Q: What does transition-state theory on optB88-vdW//r2SCAN+rVV10 give for tetrakis(dimethylamido)hafnium adsorbed on a full inhibitor layer of (diethylamino)trimethylsilane (bound by SiMe3(NEt2) → SiC7H18N* + ½ H2; 2.0 per nm²) on bare (110) face of tungsten (1.48 nm² supercell, gas pressure 10 Pa) (remark: not checked against measurements; its electronic state is in doubt; with estimated vibrations)?
A: The log10 θeq of the intact molecule at 250 °C, neglecting reactions is -6.2.

Q: What does transition-state theory on rev-vdW-DF2//r2SCAN+rVV10 give for MoO2Cl2 adsorbed on a full inhibitor layer of butanethiol (bound by BuSH + OH* → C4H9S* + H2O; 4.1 per nm²), less one molecule per cell, on amorphous WO₃ with 4.1 OH/nm² (model of the native oxide on W) (1.46 nm² supercell, gas pressure 10 Pa) (remark: not checked against measurements; one patch of a glass that a learned potential made; with estimated vibrations)?
A: The log10 θeq of the intact molecule at 400 °C, neglecting reactions is -8.6.

Q: What does transition-state theory on rev-vdW-DF2//r2SCAN+rVV10 give for MoO2Cl2 adsorbed on a full inhibitor layer of hexamethyldisilazane (bound by SiMe3(NHSiMe3) → Si2C6H18N* + ½ H2; 1.7 per nm²) on clean TiN(100) (1.78 nm² supercell, gas pressure 10 Pa) (remark: not checked against measurements; its electronic state is in doubt; with estimated vibrations)?
A: The log10 θeq of the intact molecule at 400 °C, neglecting reactions is 0.0.

Q: What does transition-state theory on r2SCAN+rVV10 give for HfCl4 adsorbed on a full inhibitor layer of 2,2,6,6-tetramethyl-3,5-heptanedione (enol) (bound by Hthd + OH* → C11H19O2* + H2O; 1.4 per nm²) on amorphous SiO₂ surface with an OH density of 4.1 nm⁻² (1.45 nm² supercell, gas pressure 10 Pa) (remark: not checked against measurements; one patch of a glass that a learned potential made; the reference layer relaxed to a lower form; the slab has a lower form; with estimated vibrations)?
A: The log10 θeq of the intact molecule at 250 °C, neglecting reactions is -4.3.

Q: What does transition-state theory on rev-vdW-DF2//r2SCAN+rVV10 give for (tert-butylimido)tris(dimethylamido)tantalum adsorbed on non-crystalline Si₃N₄ with 4.3 surface NH₂ and 4.3 surface NH per square nanometer (1.16 nm² supercell, gas pressure 10 Pa) (remark: not checked against measurements; crowded by its periodic images; one patch of a glass that a learned potential made; the slab has a lower form)?
A: The log10 θeq of the intact molecule at 250 °C, neglecting reactions is -6.8.

Task: estimate the transition-state theory on r2SCAN+rVV10 result for chlorotrimethylsilane adsorbed on amorphous Al₂O₃ surface with an OH density of 7.2 nm⁻² (1.11 nm² supercell, gas pressure 10 Pa) (remark: not checked against measurements; one patch of a glass that a learned potential made; the slab has a lower form).
Answer: log10 θeq of the intact molecule at 250 °C, neglecting reactions -6.4

Q: What does transition-state theory on optB88-vdW//r2SCAN+rVV10 give for H2 adsorbed on bare (0001) face of ruthenium (1.01 nm² supercell, gas pressure 10 Pa) (remark: not checked against measurements; the adsorbed molecule has a nearly broken bond)?
A: The log10 θeq of the intact molecule at 250 °C, neglecting reactions is -5.8.

Q: What does transition-state theory on ωB97M-V//r2SCAN+rVV10 give for tetrakis(dimethylamido)hafnium adsorbed on a full inhibitor layer of hexanethiol (bound by HexSH + OH* → C6H13S* + H2O; 4.2 per nm²) on amorphous HfO₂ surface with an OH density of 6.7 nm⁻² (1.19 nm² supercell, gas pressure 10 Pa) (remark: not checked against measurements; one patch of a glass that a learned potential made; with estimated vibrations)?
A: The log10 θeq of the intact molecule at 250 °C, neglecting reactions is -7.7.

Task: estimate the transition-state theory on optB88-vdW//r2SCAN+rVV10 result for (cyclopentadienyl)tris(dimethylamido)hafnium adsorbed on a full inhibitor layer of benzenethiol (bound by PhSH → C6H5S* + ½ H2; 5.4 per nm²), less one molecule per cell, on bare (111) face of copper (1.48 nm² supercell, gas pressure 10 Pa) (remark: not checked against measurements; with estimated vibrations).
Answer: log10 θeq of the intact molecule at 250 °C, neglecting reactions -7.8

Task: estimate the transition-state theory on rev-vdW-DF2//r2SCAN+rVV10 result for bis(ethylcyclopentadienyl)ruthenium adsorbed on a full inhibitor layer of aniline (bound by aniline + OH* → C6H6N* + H2O; 3.9 per nm²) on amorphous Ta₂O₅ surface with an OH density of 4.7 nm⁻² (1.27 nm² supercell, gas pressure 10 Pa) (remark: not checked against measurements; one patch of a glass that a learned potential made; the slab has a lower form; with estimated vibrations).
Answer: log10 θeq of the intact molecule at 250 °C, neglecting reactions -9.0

Task: estimate the transition-state theory on rev-vdW-DF2//r2SCAN+rVV10 result for MoO2Cl2 adsorbed on a full inhibitor layer of phenol (bound by phenol → C6H5O* + ½ H2; 2.6 per nm²) on bare (110) face of molybdenum (1.54 nm² supercell, gas pressure 10 Pa) (remark: not checked against measurements; with estimated vibrations).
Answer: log10 θeq of the intact molecule at 400 °C, neglecting reactions -10.2